Computed values

| Crystal | System | Method | Remark | B 1s chemical shift referenced to the boron atom bonded to 3 F in the free BF$_3$ molecule [eV] |
|---|---|---|---|---|
| Si(100)-(2×1) with one NH$_2$ and one H coadsorbed on each dimer in a non-alternating arrangement along the row | B atom (bonded to 3 F, and to N of the surface) of intact adsorbed BF3, coverage 0.85 per nm² | HSE06 ΔSCF on r2SCAN+rVV10 geometries | not checked against measurements | -4.88 |